Computed values

- ordered Hf0.5Zr0.5O2 in Pc, Y_Zr-W_Hf complex, polar orthorhombic phase, Hf and Zr in alternate (001) planes, charge -1, spin 1, about C1 symmetry, nucleus: O with 1 W at 2.05 Å, 1 Hf at 2.14 Å and 1 Zr at 2.16 Å, 2.05 Å from the atom with the most spin: HSE06 p contribution to the site's PAW-sphere spin magnetisation 0.016 electrons
- monoclinic HfO2, Nb_Hf-La_Hf complex, charge -1, spin 1/2, about C1 symmetry: DD-PBE0 on HSE06 geometries total spin-up minus spin-down population of the Hf atoms 0.04 electrons, total spin-up minus spin-down population of the La atoms 0.00 electrons, total spin-up minus spin-down population of the Nb atoms 0.75 electrons, total spin-up minus spin-down population of the O atoms 0.20 electrons
- gaseous VCl3(NiPr2)⁺, singlet, cation of: trichloro(diisopropylamido)vanadium: ωB97X-D3(BJ) (remark: the ion is at best metastable) ZPE 5.496 eV
- bare Mo(110), N atom (bonded to 2 C and W, and to Mo of the surface) of intact adsorbed W(NtBu)2(NMe2)2, coverage 0.65 per nm²: RPBE ΔSCF on r2SCAN+rVV10 geometries (remark: not checked against measurements; partly dissociated, with a bond stretched by over 18%; at best metastable, as a reacted form is lower) core-level N 1s binding-energy shift (relative to N bonded to 2 C and W in gaseous W(NtBu)2(NMe2)2, after adding the adsorbate-free surface's work function) -0.63 eV
- thermal ALD of Ni on Ni(111) using Ni(CO)4 and N2O, doses: 10 Pa for 2 s then 100 Pa for 10 s, with 5 s purges: a mean-field microkinetic model on optB88-vdW//rev-vdW-DF2 (worse than guessing on published processes) (remark: this model missed its lab check; the model has no sink for the precursor's carbon, so any that stays limits growth; unlimited, CVD-like growth from an endless supply of gas, with solid C favoured) net Ni GPC at 300 °C 160000 atoms/nm², net Ni GPC at 400 °C 160000 atoms/nm²
- second transition state in the aqueous oxidation of the Ge-Ge bond of Ge(OH)2-Ge on an edge of a ten-atom cage cut from germanium and capped with H, as on a (100) face (a cluster model of germanium) by HO2⁻, 3 further explicit waters, etchant at 1 mol/L, multistep oxidation; at this point: Ge-O forms, Ge-Ge breaks, O-O breaks and H transfer: B3LYP-D4/C-PCM Ge–Ge_LG distance (LG: leaving group) 2.622 Å, magnitude of the imaginary wavenumber 493 1/cm
- 4H-SiC, Mg_Si-B_Si complex, 4H polytype, charge -1, spin 1, on the quasi-cubic site of Si and the quasi-cubic site of Si, about C1 symmetry, nucleus: C with 3 Si at 1.85 to 1.86 Å and 1 Mg at 2.16 Å, 3.53 Å from the atom with the most spin: PBEsol on HSE06 geometries (remark: the ground state is unsure) ¹³C isotropic hyperfine parameter a_iso 12.2 MHz, ¹³C anisotropic hyperfine parameter b (A∥ = a + 2b) 16.1 MHz, integrated spin magnetization in the atom's Voronoi volume 0.357 electrons
- baddeleyite (ZrO2), Cl_O-Ca_Zr complex, charge -1, on the O site with 3 Zr at 2.05 to 2.16 Å, atom: Zr with 6 O at 2.07 to 2.21 Å and 1 Cl at 2.46 Å, 2.5 Å from the defect: r2SCAN QTAIM atomic charge of Zr in the ground state 2.58 e, Δq_Bader(Zr) relative to the pristine bulk -0.08 e
- cubic Ni3Al in Pm-3m, randomly distributed substitutional Al on Ni sites, 2.9 per 100 lattice sites, or 4% of the Ni sites, begun with parallel moments: PBEsol (remark: any ferromagnetism of this host is weak, and may not be real) DOS at EF 0.89 states/(eV atom)
- H-covered Si(001)-2×1, strained by +3.0% in its plane, neutral N atom on Si's site, 2.51 nm² cell: HSE06-D3(BJ)//r2SCAN+rVV10 (remark: r2SCAN+rVV10 missed its lab check; includes a rearrangement of the surface; its electronic state is in doubt) layer-9-to-top-layer segregation energy, negative values favour segregation -0.93 eV
- amorphous In-Zn mixed oxide with a molar In-to-Zn ratio of 1:1, In atom (with a share of the trapped electrons; neighbours O at 2.14, 2.14, 2.22 and 2.52 Å; nearest metal Zn at 2.61 Å; 2.33 Å from the defect) at an O vacancy holding one H (charge -1; as H on metal; the missing O was bonded to 3 In; nearest metals In at 2.1 Å, In at 2.2 Å, In at 2.3 Å, Zn at 3.1 Å and Zn at 3.2 Å): HSE06 ΔSCF on r2SCAN geometries (remark: not checked against measurements; a learned potential made the glass; it may ionize in a larger cell; metals trap two of the electrons, and in HSE06 such forms are almost never as stable as charge +1; without the cell's charged background, about 0.2 eV higher per unit of positive charge) In 3d BE shift vs. mean In BE of the defect-free film -0.57 eV
- AlH(CH3)2Cl* dissociating to AlH(CH3)Cl* + CH3* on Al/Cu-terminated η2 CuAl(001) in the b < c < a axis convention: rev-vdW-DF2 (remark: this method puts whole depositions too far uphill) ΔE_rxn (species adsorbed separately) -0.38 eV